Calculated properties

compound; space group; case; theory; remark; result; measured
Zn2BeCdO4; I-42m, #121; -; PBE0; -; "elastic tensor component C33 152.2 GPa; elastic tensor component C44 84.18 GPa; Poisson's ratio νH in the Hill approximation 0.338; polycrystalline longitudinal sound velocity 6.125 km/s; S-wave velocity of the polycrystalline material 3.032 km/s; Debye temperature from elastic wave velocities 453.7 K"; -
CoIrSrB2; I-4m2, #119; -; MACE-MPA-0 (machine-learned potential); -; bulk modulus 85 GPa; -
CuTaHf; P4/nmm, #129; -; PBEsol; -; "average DOS within approximately ±0.2 eV of the Fermi level 1.157 states/eV per atom; elastic tensor component C11 160.7 GPa; elastic tensor component C12 175.2 GPa; elastic tensor component C13 137.7 GPa; elastic tensor component C33 163.9 GPa; elastic tensor component C44 74.53 GPa"; -
AuAg3Te2; R32, #155; -; r2SCAN; -; harmonic average of the effective mass of holes over crystal directions 0.794 m0; -
Ga3BP4; P-4m2; +2.25% biaxial strain in the (001) plane; GW (G0W0 from HSE06); -; calculated minimum direct energy gap 1.667 eV; -
LiS8; C2; -; PBEsol; -; ΔEf -0.13 eV/atom; -
PbRhF6; R-3; -; LDA; -; magnetic moment 0.12 μB per atom; -
MnCuYGe2; I-4m2, #119; ε_[110] = -1.5%, uniaxial; PBEsol; -; softest optical mode frequency at q = 0 (negative if unstable) 108.5 cm^-1; -
WSr3O6; C2/m, #12; -; HSE06; -; calculated band gap 4.43 eV; -
Ta2WCN2; Pm; -; PBEsol; -; ΔEf -0.76 eV/atom; -
Li4RbCsSb2; Pmm2, #25; -; r2SCAN; doubtful; harmonic average of the effective mass of holes over crystal directions 0.393 m0; -
NbCsNa2O4; I-42m, #121; -3% (001) biaxial strain; r2SCAN+D3(BJ); -; calculated band gap 4.55 eV; -
cubic Mg2Si; -; +3% (110) biaxial strain; mBEEF; -; "strain energy 16.48 meV/atom; ⟨σ∥⟩ (tension positive) 4.007 GPa"; -
ZnNiPtHf; F-43m, #216; -; HSE06; -; "average DOS within approximately ±0.2 eV of the Fermi level 0.443 states/eV per atom; Fermi-surface average of vF 6.731 10⁵ m/s"; -
VTaNb; Imma, #74; -; r2SCAN+rVV10; -; cell volume per atom 16.8 Å^3/atom; -
GaCuSiO4; Imma, #74; -; r2SCAN; -; cell volume per atom 9.7 Å^3/atom; -
Ge5Si2C; Cmm2, #35; at 4 GPa; PET-OMat-S (machine-learned potential); -; cell volume per atom 18.5 Å^3/atom; -
ZnSr3; P4/mmm, #123; -; LDA; -; "average DOS within approximately ±0.2 eV of the Fermi level 0.938 states/eV per atom; Fermi-surface average of vF 3.412 10⁵ m/s"; -
Pt4GeSi; P4mm; -; HSE06; -; cell volume per atom 15.3 Å^3/atom; -
SmLiS2; R-3m, #166; +2.25% [0001]/[11-20] shear strain; PBEsol; -; magnetic moment 1.25 μB per atom; -
ZnMgO2; I4_1/amd, #141; -; rigid-ion Morse (force field); -; softest optical mode frequency at q = 0 (negative if unstable) 172.8 cm^-1; -
Hf4CN3; Cmmm, #65; -; r2SCAN; -; bulk modulus 280 GPa; -
BaSr4S5; I4/mmm, #139; -; PBEsol; -; double refraction (ne − no) -0.002; -
AlY; Pm-3m, #221; -; PBEsol; -; cell volume per atom 22.7 Å^3/atom; -
Ac4SeS3Cl4; P-43m, #215; -; r2SCAN; -; static dielectric constant 12.1; -
Bi2SrO4; C2/m, #12; -; rVV10; -; cell volume per atom 18.5 Å^3/atom; -
CuAuSr2As2; P-6m2, #187; -; PET-MAD-S 1.6 (machine-learned potential); -; ΔEf -0.99 eV/atom; -
ZrHf3S2; P-3m1, #164; -; r2SCAN+SOC; -; average DOS within approximately ±0.4 eV of the Fermi level 0.300 states/eV per atom; -
Al5CuMoNb; Pmm2, #25; -; LDA; -; average DOS within approximately ±0.2 eV of the Fermi level 0.334 states/eV per atom; -
SrH4O2Cl2; C2/m, #12; -; r2SCAN; -; "mean high-frequency relative permittivity 2.257; direction-averaged n(0) 1.502"; SrH4O2Cl2 (C2/c): refractive index 1.594 (at 589 nm)
Bi3InSb4O12; P1, #1; -; r2SCAN+D4; -; electron band mass 0.89 m0; -
V2S3Te; P3m1; -; r2SCAN+rVV10; -; "average DOS within approximately ±0.2 eV of the Fermi level 0.514 states/eV per atom; near-EF spin polarization 83.08 %; highest spin magnetic moment among all atomic sites 1.345 μ_B"; -